Simulation summary

At the PBEsol level, the (100) ordered PtGe0.5Si0.5 surface in Pmma (9.8 Å thick film) (remark: doubtful) shows a work function φ of 4.91 eV.
According to PBEsol, a (10-10) slab of CuO (copper oxide) in P63mc (10.6 Å thick film) has a work function φ of 5.80 eV. When CuO (C2/c) is measured, the work function is 5.34 eV (photoemission).
At the PBEsol level, the (001) surface of Fe2Si in I4/mmm (13.2 Å film) shows a work function φ of 4.64 eV.
According to r²SCAN, the (10-10) intermetallic RuNi surface in R-3m (4.5 Å thick film) has a work function φ of 4.74 eV.
At the LDA level, a (110) slab of TiVC2 (titanium vanadium carbide) in P4/mmm (10.5 Å thick film) shows a work function φ of 4.25 eV.
At the RPBE level, a (100) slab of WSnO4 (tungsten tin oxide) in Cmmm (13.6 Å thick film) shows a work function φ of 5.84 eV.
According to PBEsol, the (110) surface of PtNiSi2 in P4mm (6.9 Å film) has a work function φ of 5.03 eV.
According to r²SCAN, the (101) surface of RuNiSi4 in P4/mmm (9.5 Å film) has a work function φ of 5.12 eV.
According to LDA, Si_Sb in a sheet of BiSbSe2Te (1 in every 7 substituted) (remark: doubtful) has a work function φ of 4.88 eV.
According to PBEsol, the (110) intermetallic RhNiAl2 surface in P4/mmm (8.3 Å thick film) has a work function φ of 4.83 eV.
According to LAK, a nanosheet of ordered TiS0.5Te1.5 has a work function φ of 4.76 eV.
According to PBE, a (100) slab of LaIrNiAs2 (lanthanum iridium nickel arsenide) in P4/nmm (4.4 Å thick film) has a work function φ of 3.78 eV.
At the r²SCAN level, the (10-10) intermetallic CaMg2 surface in P63/mmc (10.8 Å thick film) shows a work function φ of 3.13 eV.
At the RPBE level, the (100) PtNiGeSi surface in Pmn21 (3.5 Å thick film) shows a work function φ of 4.66 eV.
According to r²SCAN, the (100) ordered TiSi0.5Ge0.5 surface in Pmn21 (9.2 Å thick film) has a work function φ of 3.92 eV.
At the r²SCAN+D3(BJ) level, the (10-11) intermetallic Cu2Al3 surface in R-3m (9.8 Å thick film) shows a work function φ of 4.30 eV.
At the PBE level, the (101) surface of ThCr2Si2-type SrCo2P2 in I4/mmm (10.6 Å film) shows a work function φ of 4.37 eV.
At the r²SCAN level, the (0001) rhombohedral Ni3S2 surface (9.3 Å thick film) shows a work function φ of 5.33 eV.
According to PBE, a (010)-oriented film of intermetallic Ga3Sn (thickness t ≈ 8 Å (ordered-cell indices), Ge substitution at the outermost Sn sites) has a work function φ of 4.39 eV.
At the PBE level, a neutral Cl vacancy (next to 3 Y) in a sheet of YZrCl2 (36-atom cell) (remark: doubtful) shows a work function φ of 4.65 eV.
At the PBEsol level, the (010) intermetallic Fe3CoPdNi surface in Cm (5.4 Å thick film) shows a work function φ of 4.76 eV.
At the PBEsol level, Cd_Sb (site 1 of 2) in a sheet of ScBiSb2Te6 (1 in every 4 substituted) (remark: doubtful) shows a work function φ of 5.07 eV.
At the PBE level, the (010) surface of CaZn3Se4 in Amm2 (10.1 Å film) shows a work function φ of 4.66 eV.
According to PBE+D3(BJ), the (100) Si2CGe surface in P-4m2 (5.2 Å thick film) has a work function φ of 4.61 eV.
At the r²SCAN level, the (010) ordered TaAs1.5P0.5 surface in Cm (10.0 Å thick film) shows a work function φ of 4.63 eV.
According to LDA, a nanosheet of Ta2PdS6 (tantalum palladium sulfide) in C2/m (layer count 1) has a work function φ of 5.80 eV.
At the PBEsol level, the (010) orthorhombic Cu2GeSe3 surface in Imm2 (5.9 Å thick film) shows a work function φ of 4.97 eV.
According to PBE, the (010) BiVN2F2 surface in Cmmm (11.3 Å thick film) has a work function φ of 4.94 eV.
According to optB88-vdW, the (110) intermetallic NaAuPb surface in Fmmm (4.9 Å thick film) has a work function φ of 3.64 eV.
At the PBE level, the (001) intermetallic NiAl2 surface in Immm (16.0 Å thick film) shows a work function φ of 4.11 eV.
At the PBEsol level, the (010) surface of CoWP in Pnma (5.6 Å film) shows a work function φ of 4.95 eV.
At the LDA level, the (11-20) intermetallic CoPd surface in R-3m (8.0 Å thick film) shows a work function φ of 4.68 eV.